Within HSE, Rb2Ca2Si2O7 [P-31m, trigonal] is found to have a theoretical band gap of 6.87 eV.

Within r²SCAN, a neutral Mg vacancy defect in Mg6Pt [Cmcm, orthorhombic] (Mg-rich) is found to have a defect formation energy of 1.00 eV.